[HISS] Ta2Ge [I4/mcm], (101) surface, 10.0 Å film: E_vac − EF = 4.0 eV
[DFT-HSE06] PtLu2 [Pnma, no. 62], (010) face, 9.2 Å film: E_vac − EF = 3.2 eV
[DFT-PBEsol] ZnPt2Ge2 [P-3m1, no. 164], (11-20) face, 8.6 Å film: E_vac − EF = 4.6 eV
[v2-sregTM] TaPt [Pmma], (110) surface, 8.7 Å film: E_vac − EF = 4.5 eV
[DFT (LDA)] Sn3CuNi3 [Cm, no. 8], (010) face, 10.1 Å film: E_vac − EF = 4.8 eV
[r2SCAN+D3(BJ)] Nb5Se2 [I4/mmm, no. 139], ultrathin sheet, 2 layers: E_vac − EF = 4.1 eV
[r2SCAN+D3(BJ)-ATM+SOC] Mo3V2Nb4 [P-3m1, no. 164], (10-10) face, 15.5 Å film: E_vac − EF = 3.9 eV
[DFT-r2SCAN] RhRu3 [Imm2, no. 44], (100) face, 4.0 Å film: E_vac − EF = 4.5 eV